Simulation summary

DFT-r2SCAN gives OZr3 (Cmmm) a resistivity at 300 K of a square wire 8 nm wide in r2SCAN of 27.4 μΩ cm.